Simulation summary

| Formula | Space group | System | measured | Functional | Calculated E_gap [eV] |
|---|---|---|---|---|---|
| rutile SnO2 | - | +0.75% biaxial strain parallel to (100) | unstrained SnO2 (P42/mnm): band gap 3.6 eV (bulk) | HSE06 | 2.71 |
| Hf6NiAl2 | P-62m | - | - | optB86b-vdW | 0.00 |
| tetragonal Zr2N | P42/mnm, no. 136 | - | - | HSE06 | 0.00 |
| tetragonal Ni2LuSi2 | I4/mmm, no. 139 | -1% [100] uniaxial strain | - | r2SCAN | 0.00 |
| L21 Co2MnSi | - | - | band gap 0 eV (full-Heusler, metallic, no gap) | PBEsol+DMFT | 0.00 |
| tetragonal Ru2SrBGe2 | P4/mmm, no. 123 | - | - | HISS | 0.00 |
| Bi3SbO2S4 | Cm | - | - | HISS+SOC | 1.40 |
| rhombohedral HfLa2SrO6 | R3, no. 146 | - | - | SCAN | 4.69 |
| hexagonal AgZnSr | P-6m2, no. 187 | at the lattice parameters of SrAuAg | - | WC | 0.00 |
| tetragonal Pd4S | P-421c, no. 114 | +1.2% [100] uniaxial strain | - | r2SCAN | 0.00 |
| tetragonal Al2MoTi3 | P4/mmm, no. 123 | at the lattice parameters of Ti3MoGa2 | - | HISS | 0.00 |
| rhombohedral PtSnHfSe6 | R3, no. 146 | -1.2% biaxial strain parallel to (0001) | - | HSE06+D3(BJ) | 1.28 |